Calculated properties

HSE06 predicts that ThSrBr6 (space group #148) (using the SrThCl6 cell parameters) has a calculated bandgap energy of 5.37 eV.